First-principles data

PBEsol+DMFT at 600 K with a fixed double counting, paramagnetic predicts that In1 Ni2 Sc6 in Immm, orthorhombic has a DMFT spectral gap in the paramagnetic state of 0.0 eV, a ratio of the DMFT effective mass to the band mass of 1.02, a DMFT Sommerfeld coefficient Cel/T per formula unit of 25.2 mJ/(mol K²), a maximum root-mean-square z component of the instantaneous local moment in DMFT of 1.02 μ_B and a largest dynamically screened local magnetic moment along a single axis in the paramagnetic phase (DMFT) of 0.02 μ_B.
PBEsol+DMFT at 600 K with a fixed double counting, paramagnetic predicts that Fe1 Mn3 in Pmmm, orthorhombic has a DMFT spectral gap in the paramagnetic state of 0.0 eV, a maximum root-mean-square z component of the instantaneous local moment in DMFT of 3.40 μ_B and a largest dynamically screened local magnetic moment along a single axis in the paramagnetic phase (DMFT) of 3.11 μ_B.